Formula & Space group & Functional & Result \\
\hline
Tl2PbRuF8 & No. 10 & r2SCAN shifted to the HSE06 gap & long-wavelength refractive index 1.80; electronic contribution to the dielectric constant 3.25; refractive index at a wavelength of 589 nm 1.85; zero-frequency electronic birefringence Δn(0) 0.105; optical anisotropy Δn (589 nm) 0.132; threshold energy for direct absorption of 1 per micrometer 3.56 eV \\
SrAu4Si2 & No. 65 & r2SCAN & imaginary part of the interband dielectric function at 0.5 eV 32; imaginary part of the interband dielectric function at 0.75 eV 20; imaginary part of the interband dielectric function at 1 eV 18; imaginary part of the interband dielectric function at 1.25 eV 16; imaginary part of the interband dielectric function at 1.5 eV 15; imaginary part of the interband dielectric function at 2 eV 14 \\
Li3Mn2PaSe6 & C2/m & r2SCAN shifted to the HSE06 gap & long-wavelength refractive index 2.63; electronic contribution to the dielectric constant 6.90; refractive index at a wavelength of 589 nm 2.95; zero-frequency electronic birefringence Δn(0) 0.190; optical anisotropy Δn (589 nm) 0.332; threshold energy for direct absorption of 1 per micrometer 2.42 eV \\
La8Cu3O16 & No. 2 & r2SCAN & volume per atom 13.7 Å^3/atom \\
VW6Mo & No. 123 & r2SCAN & volume per atom 15.5 Å^3/atom \\
CaSn2O4 & No. 74 & r2SCAN & shear modulus 19.1 GPa; Young's modulus 52.9 GPa; Poisson's ratio (μ) 0.39; density 5.27 g/cm^3; bulk modulus B 74.7 GPa; A^U 22 \\
US2I2 & No. 12 & r2SCAN+rVV10 & average U Bader charge 2.00 e; average S Bader charge -0.47 e; average I Bader charge -0.52 e \\
alpha-silver(II) fluoride & No. 61 & r2SCAN & principal component of the electric field gradient at the silver site -13.1 ×10²¹ V/m²; EFG asymmetry parameter η at the Ag site 0.09; principal component of the electric field gradient at the fluorine site 14.3 ×10²¹ V/m²; EFG asymmetry parameter η at the F site 0.54 \\
NaCoMnSe3 & P21/m & r2SCAN & mean Bader atomic volume of sodium 10.2 Å³; mean Bader atomic volume of cobalt 13.1 Å³; mean Bader atomic volume of manganese 12.1 Å³; mean Bader atomic volume of selenium 33.4 Å³ \\
V3(PO4)4 & No. 14 & r2SCAN+U & theoretical band-gap energy 0.91 eV \\
Na3OsO4(OH)2 & No. 11 & r2SCAN & principal component of the electric field gradient at the hydrogen site 3.76 ×10²¹ V/m²; EFG asymmetry parameter η at the H site 0.05; magnitude of e²qQ/h at the H site 0.260 MHz; highest pure quadrupole resonance frequency of hydrogen 0.198 MHz \\
PmCl3 (promethium(III) chloride) & No. 194 & r2SCAN+rVV10 & effective hole mass parallel to the ab plane 1.2 m_0; effective hole mass along the crystallographic c axis 5.6 m_0 \\